DFT results

crystal; space group; case; theory; energy relative to the unstrained cell [meV/atom]; mean in-plane stress, positive in tension [GPa]
CuNbO₃; #12; -1% biaxial strain parallel to (001); MACE-MPA-0+D3(BJ) (machine-learned potential); 0.922; -1.106